crystal	symmetry	case	functional	remark	result
tungsten silicide	I4/mmm	C bound to the W vacancy, C at a site neighboring 5 Si	r2SCAN	not checked against measurements	binding energy of interstitial C to the vacancy (positive if they attract, without zero-point energy) 1.97 eV; binding energy of interstitial C to the vacancy (positive if they attract, with zero-point energy) 1.98 eV
niobium disilicide	P6₂22	C bound to the Si vacancy, C at a site neighboring 3 Si	r2SCAN+rVV10 on rescaled r2SCAN geometries	not checked against measurements	binding energy of interstitial C to the vacancy (positive if they attract, without zero-point energy) 1.87 eV; binding energy of interstitial C to the vacancy (positive if they attract, with zero-point energy from r2SCAN) 1.86 eV
titanium disilicide	Cmcm	C bound to the Si vacancy, energetically most favorable Si site, C adjacent to 2 Si and 2 Ti	r2SCAN+rVV10 on rescaled r2SCAN geometries	not checked against measurements	binding energy of interstitial C to the vacancy (positive if they attract, without zero-point energy) 1.25 eV; binding energy of interstitial C to the vacancy (positive if they attract, with zero-point energy from r2SCAN) 1.30 eV
ZrSi2	Cmcm	C trapped at a vacancy of Si, the lowest of the inequivalent Si sites, C next to 2 Si	RPBE on rescaled r2SCAN geometries	not checked against measurements	binding energy of interstitial C to the vacancy (positive if they attract, without zero-point energy) 1.45 eV; binding energy of interstitial C to the vacancy (positive if they attract, with zero-point energy from r2SCAN) 1.51 eV